DFT results

CdAlAsSe [R3m, No. 160] / HSE06, on the structure from r²SCAN+rVV10, of the electrons alone, at long wavelengths / HSE06 birefringence 0.060 / HSE06 refractive index 2.682